First-principles data

crystal	symmetry	method	n$_{∞}$	electronic dielectric constant	real refractive index (589 nm)	Δn(λ → ∞)	589 nm birefringence	photon energy at which the direct absorption coefficient reaches 1 μm⁻¹ [eV]
Ba4LaRu3O12	C2/m	r²SCAN shifted to the HSE06 gap	2.47	6.10	2.78	0.571	1.120	1.65